First-principles data

At the r²SCAN level, monoclinic InP6N11 (space group C2/m) shows a high-frequency dielectric constant ε_∞ (r2SCAN) of 4.60.

At the r²SCAN level, monoclinic Ga5Al3GeO14 (space group C2/m) shows a high-frequency dielectric constant ε_∞ (r2SCAN) of 3.42.

At the r²SCAN level, orthorhombic GeOsSe (space group Pmn21) shows a high-frequency dielectric constant ε_∞ (r2SCAN) of 17.34.

At the r²SCAN level, monoclinic HgBe2Se3 (space group Cc) shows a high-frequency dielectric constant ε_∞ (r2SCAN) of 7.01.

At the r²SCAN level, cubic Sr27O26 (space group Fm-3m) shows a high-frequency dielectric constant ε_∞ (r2SCAN) of 3.86.

At the r²SCAN level, tetragonal Bi2SiO4(SO4) (space group I-4) shows a high-frequency dielectric constant ε_∞ (r2SCAN) of 4.61.

According to r²SCAN, orthorhombic B4ON3F (space group Pnma) has a high-frequency dielectric constant ε_∞ (r2SCAN) of 3.10.

According to r²SCAN, rhombohedral SrGeTe2 (space group R-3m) has a high-frequency dielectric constant ε_∞ (r2SCAN) of 11.09.

According to r²SCAN, orthorhombic Mg3Se2S (space group Cmc21) has a high-frequency dielectric constant ε_∞ (r2SCAN) of 4.09.

According to r²SCAN, monoclinic K2ZrSnTe4 (space group P2/c) has a high-frequency dielectric constant ε_∞ (r2SCAN) of 10.52.

At the r²SCAN level, rhombohedral AgMg6AlSn8(BO3)16 (space group R-3) shows a high-frequency dielectric constant ε_∞ (r2SCAN) of 3.28.

According to r²SCAN, orthorhombic MgIn2O4 (space group Imma) has a high-frequency dielectric constant ε_∞ (r2SCAN) of 3.99.